In2SnSe4 [P-42m, tetragonal] was studied in r2SCAN+rVV10 (remark: elastically unstable), where its mass per unit volume equals 4.86 g/cm³.

Within r2SCAN+rVV10, PtAgBi6 [R-3, rhombohedral] is found to have an imaginary part of the interband dielectric function at 0.5 eV of 157, an imaginary part of the interband dielectric function at 0.75 eV of 112, an imaginary part of the interband dielectric function at 1 eV of 72, an imaginary part of the interband dielectric function at 1.25 eV of 48, an imaginary part of the interband dielectric function at 1.5 eV of 35 and an imaginary part of the interband dielectric function at 2 eV of 21.

ScTaGe [I4/mmm, tetragonal] was studied in r2SCAN, where its density of states at the Fermi energy including spin-orbit interaction equals 0.68 per eV per atom.

Within r2SCAN shifted to the HSE06 gap, Zn2(SO3)(SO4) [P-1, triclinic] is found to have a long-wavelength limit of the optical refractive index n∞ of 1.71, a high-frequency relative permittivity of 2.93, a refractive index at 589 nm of 1.73, a zero-frequency electronic birefringence Δn(0) of 0.087, an optical birefringence at 589 nm of 0.092 and an Abbe value of 55.